DFT results

According to r2SCAN+rVV10, a suspended 6-cation-layer-thick TiO2 membrane cut parallel to the (101) plane of anatase (I41/amd) (1 Si_Ti in a bare 2×1 cell of 39 Å², dopants in the first cation layer) (remark: not checked against measurements) has a ⟨ECoN⟩ of Si of 4.7, an average length of the bonds formed by silicon of 1.737 Å, an average Bader charge on the silicon atoms of 3.20 e and a mean change of the bond vectors well away from the dopants of 0.00 Å.